Calculated properties

PET-OMat-S (machine-learned potential) predicts that NaSbSeS (P2/m) (remark: doubtful: the cell and its end members may not have kept one structure) has an enthalpy of mixing ΔH_mix from the R-3m end members NaSbSe2 and NaSbS2 of 11.70 meV atom⁻¹.